| crystal | space group | method | result |
|---|---|---|---|
| ZnSnTeO6 | P-31c, No. 163 | HSE06 | computed band gap 3.33 eV |
| La2Pd4Zn3Ga | P-4m2 | r²SCAN | states at the Fermi level 0.54 per eV per atom |
| RbLi2RuCl8 | P-1, No. 2 | r2SCAN+rVV10 | electron mass (along [1−11]) 24 m_e |
| FeInO3 | R-3 | r2SCAN+U | electron mass (in the ab plane) 3.2 m_e |